{"compound": "amorphous SiO2 with 4.1 OH/nm²", "system": "tetrakis(dimethylamido)hafnium adsorbed on a full inhibitor layer of 1,2,4-triazole (bound by triazole + OH* → C2H2N3* + H2O; 3.4 per nm²), in-plane cell area 1.45 nm²", "method": "transition-state theory on HSE06-D3(BJ)//r2SCAN+rVV10", "remark": "not checked against measurements; one patch of a glass that a learned potential made; the slab has a lower form; with estimated vibrations", "log10 of the rate constant of molecular desorption in s⁻¹ (150 °C)": 11.0}